First-principles data

With r²SCAN, we obtain for Ti5Ta2Nb4 in C2/m, monoclinic (remark: metallic, and in good metals electrons carry most of the heat) a Pugh's ratio B/G of 4.45, a speed of longitudinal sound waves of 4.56 km/s, a v_t of 1.89 km/s, a Debye velocity of 2.14 km/s, a Debye temperature T_D of 245 K and a theoretical minimum κ_L of 0.68 W/(m·K).
With r²SCAN, we obtain for Zr5In4Ga in P4/mmm (remark: metallic, and in good metals electrons carry most of the heat) a Pugh's ratio B/G of 1.84, a speed of longitudinal sound waves of 4.80 km/s, a v_t of 2.70 km/s, a Debye velocity of 3.00 km/s, a Debye temperature T_D of 322 K and a theoretical minimum κ_L of 0.74 W/(m·K).
Calculations on Pd14InTe in P4/mmm, tetragonal with r²SCAN (remark: metallic, and in good metals electrons carry most of the heat) yield a Pugh's ratio B/G of 4.04, a speed of longitudinal sound waves of 4.43 km/s, a v_t of 1.91 km/s, a Debye velocity of 2.16 km/s, a Debye temperature T_D of 257 K and a theoretical minimum κ_L of 0.74 W/(m·K).
With r²SCAN, we obtain for Ca2PtIn in P4/mmm (remark: metallic, and in good metals electrons carry most of the heat) a Pugh's ratio B/G of 2.52, a speed of longitudinal sound waves of 3.37 km/s, a v_t of 1.72 km/s, a Debye velocity of 1.92 km/s, a Debye temperature T_D of 197 K and a theoretical minimum κ_L of 0.45 W/(m·K).
Calculations on CaHfSi2O7 in C2, monoclinic with r²SCAN yield a Pugh's ratio B/G of 2.20, a speed of longitudinal sound waves of 7.17 km/s, a v_t of 3.81 km/s, a Debye velocity of 4.26 km/s, a Debye temperature T_D of 549 K and a theoretical minimum κ_L of 1.5 W/(m·K).
Calculations on Ba2NiRhO6 in Fm-3m, cubic with r²SCAN+U yield a Pugh's ratio B/G of 1.88, a speed of longitudinal sound waves of 5.90 km/s, a v_t of 3.29 km/s, a Debye velocity of 3.66 km/s, a Debye temperature T_D of 465 K and a theoretical minimum κ_L of 1.3 W/(m·K).
Calculations on La3SbSe2 in Immm, orthorhombic with r²SCAN+rVV10 (remark: metallic, and in good metals electrons carry most of the heat) yield a Pugh's ratio B/G of 1.88, a speed of longitudinal sound waves of 4.28 km/s, a v_t of 2.39 km/s, a Debye velocity of 2.66 km/s, a Debye temperature T_D of 254 K and a theoretical minimum κ_L of 0.52 W/(m·K).
Calculations on Sr6Mg2In in Fmmm, orthorhombic with r²SCAN (remark: metallic, and in good metals electrons carry most of the heat) yield a Pugh's ratio B/G of 1.52, a speed of longitudinal sound waves of 3.33 km/s, a v_t of 1.97 km/s, a Debye velocity of 2.18 km/s, a Debye temperature T_D of 187 K and a theoretical minimum κ_L of 0.33 W/(m·K).